Simulation summary

[HSE] tetragonal TiTaGe (I4/mmm), neutral vacancy on the Ti sublattice (VTi), 30-atom simulation cell: density of states within about 0.4 eV of the Fermi level = 0.508 states/eV per atom
[GGA-PBEsol] Mg4Pt5Al (P4/mmm), neutral Mg-on-Pt antisite (site 1 of 3), 40-atom cell: density of states within about 0.4 eV of the Fermi level = 0.246 states/eV per atom
[HISS] orthorhombic Ta2Ge (Pnma): density of states within about 0.4 eV of the Fermi level = 0.261 states/eV per atom
[LAK] tetragonal TaPd6Al (P4/mmm), neutral antisite Ta on the Al sublattice (TaAl), 32-atom simulation cell: density of states within about 0.4 eV of the Fermi level = 0.465 states/eV per atom
[BEEF-vdW] cubic SrAu4In (F-43m): density of states within about 0.4 eV of the Fermi level = 0.493 states/eV per atom, shear modulus (Hill average) = 13.94 GPa, Young's modulus (Hill average) = 38.98 GPa, elastic constant C11 = 77.46 GPa, elastic constant C12 = 56.91 GPa, elastic constant C44 = 17.10 GPa
[GGA-PBEsol] orthorhombic VW2Si6 (C222): density of states within about 0.4 eV of the Fermi level = 0.278 states/eV per atom
[GGA-PBEsol] tetragonal HfZrBi (I4mm), neutral antisite Zr on the Bi sublattice (ZrBi), 27-atom simulation cell: density of states within about 0.4 eV of the Fermi level = 0.860 states/eV per atom
[GGA-PBEsol] Mn2CoGa (F-43m), Pd substituting for Co, 1 in 8 (remark: doubtful): density of states within about 0.4 eV of the Fermi level = 0.586 states/eV per atom, spin polarisation near the Fermi level = 44.70 %, net spin moment of the cell = 17 μB, largest spin moment on one atom = 2.656 μB
[r²SCAN] orthorhombic Ga4NPAs2 (Pmm2), substitutional S on the P site (SP), 1 out of 4: density of states within about 0.4 eV of the Fermi level = 0.091 states/eV per atom
[HSE] TaCo3 (I4/mmm), Ni substituting for Co (site 3 of 3), 1 in 24: density of states within about 0.4 eV of the Fermi level = 0.472 states/eV per atom
[optB86b-vdW] TaNb3Al12 (P2/m), Ga substituting for Al (site 1 of 6), 1 in 24: density of states within about 0.4 eV of the Fermi level = 0.172 states/eV per atom
[GGA-PBEsol] Y2NiAl8 (P4/mmm), neutral Ni-on-Al antisite (site 3 of 3), 33-atom cell: density of states within about 0.4 eV of the Fermi level = 0.325 states/eV per atom
[rMS-RPBEl] trigonal Pt2In3 (P-3m1): density of states within about 0.4 eV of the Fermi level = 0.241 states/eV per atom
[HSE12s] hexagonal RuIr3 (P63/mmc), substitutional Mn on the Ru site (MnRu), 1 out of 6: density of states within about 0.4 eV of the Fermi level = 0.753 states/eV per atom, spin polarisation near the Fermi level = 24.34 %, net spin moment of the cell = 2.777 μB, largest spin moment on one atom = 4.338 μB
[LDA] NbW3Al2N6 (R3), C substituting for N (site 3 of 4), 16.7% C: density of states within about 0.4 eV of the Fermi level = 0.386 states/eV per atom
[HSE] Zr5RuSb3 (P63/mcm), neutral Ru vacancy, 36-atom cell: density of states within about 0.4 eV of the Fermi level = 0.571 states/eV per atom
[LDA] tetragonal TiCoPtAl (I-4m2) (remark: doubtful: the average over energy may be far from the value at the Fermi level itself, and can even change the other way): density of states within about 0.4 eV of the Fermi level = 0.643 states/eV per atom
[mBEEF] trigonal Ta5W2CN6 (P3m1): density of states within about 0.4 eV of the Fermi level = 0.290 states/eV per atom
[GGA-PBEsol] trigonal IrGe4 (P3121), substitutional Mg on the Ge site (MgGe) (site 2 of 3), 1 out of 24: density of states within about 0.4 eV of the Fermi level = 0.294 states/eV per atom
[r²SCAN] tetragonal Zr2Cu2Si2AsP (P4mm), substitutional Mn on the Cu site (MnCu), 1 out of 8: density of states within about 0.4 eV of the Fermi level = 0.214 states/eV per atom, spin polarisation near the Fermi level = -22.15 %, net spin moment of the cell = 3.331 μB, largest spin moment on one atom = 3.068 μB
[HSE] tetragonal La2Pd4Ge3Si (P-4m2), substitutional In on the Pd site (InPd) (site 1 of 3), 1 out of 16: density of states within about 0.4 eV of the Fermi level = 0.358 states/eV per atom
[rMS-RPBEl] tetragonal NbZn2Ga (P4/mmm): density of states within about 0.4 eV of the Fermi level = 0.224 states/eV per atom
[r²SCAN] rhombohedral Y3Se2 (R-3m), neutral vacancy on the Y sublattice (VY) (3-fold site), 35-atom simulation cell: density of states within about 0.4 eV of the Fermi level = 0.693 states/eV per atom
[AM05] trigonal Au2AgInSb (P3m1), neutral antisite Ag on the Sb sublattice (AgSb), 30-atom simulation cell: density of states within about 0.4 eV of the Fermi level = 0.356 states/eV per atom